DFT results

Q: What does DFT (r2SCAN) give for Ag2Au7 in P-31m, trigonal?
A: The B0 is 143 GPa.

Q: What does G0W0 with the Wannier-Mott model (from r2SCAN) give for Ga2Te3 in Cc (remark: estimated for the indirect exciton, with the direct one at 1.78 eV, and with the binding by the Wannier-Mott model)?
A: The computed optical gap E_opt from G_0W_0 plus the Bethe-Salpeter equation is 1.58 eV.
Experiment gives Ga2Te3 (F-43m) a band gap of 1.1 eV (298 K).

Q: What does r2SCAN+rVV10 give for Bi3O2S3 in C2/m?
A: The enthalpy of formation is -0.8 eV/atom.

Q: What does Boltzmann equation in r2SCAN give for Ba2Zr7O16 in R-3, rhombohedral?
A: The fractional contribution of intermode tunnelling to κph at T = 300 K from the phonon Boltzmann equation in r2SCAN is 13.83 %, the κL anisotropy (max/min) at 300 K from the r²SCAN phonon BTE is 1.33, the lowest directional κL at 300 K (r2SCAN) is 4.46 W/(m·K), the average phonon linewidth-to-frequency ratio at 300 K from the Boltzmann transport equation with r2SCAN is 2.55 % and the direction-averaged lattice contribution to the thermal conductivity at 300 K from Boltzmann transport theory at the r2SCAN level is 4.95 W/(m·K).

Q: What does DFT (PBEsol) give for Ag3ZnIn in P2_13, cubic?
A: The modulus of rigidity is 20 GPa and the Young's modulus E is 57 GPa.

Q: What does DFT (r2SCAN) give for MgB2O4 in Pbcn?
A: The ε∞ is 2.68.

Q: What does DFT (r2SCAN) give for scandium digermanide in Cmcm, orthorhombic?
A: The enthalpy of formation is -0.6 eV/atom.

Q: What does Boltzmann equation in r2SCAN+rVV10, with Ca's mass set to 118.7 give for CaSn4Te5 in I4/mmm, tetragonal (temperature: 300, mass of: Ca, mass: 118.7)?
A: The orientation-averaged phonon thermal conductivity at 300 K from the Boltzmann transport equation using r²SCAN and a modified mass for one element is 1.48 W/(m·K), the maximum directional κL at 300 K from the r2SCAN phonon Boltzmann transport equation with one element's mass modified is 1.73 W/(m·K), the smallest principal component of the lattice thermal conductivity tensor at 300 K from the Boltzmann transport equation with r²SCAN and a modified mass for one element is 0.97 W/(m·K), the ratio of maximum to minimum directional lattice thermal conductivity at 300 K from the Boltzmann transport equation with r2SCAN and an altered atomic mass for one element is 1.79, the direction-averaged κL at 300 K without isotope scattering (r2SCAN phonon BTE, modified atomic mass for one element) is 1.48 W/(m·K) and the mean relative phonon linewidth at 300 K (BTE, r2SCAN, one element's mass changed) is 6.44 %.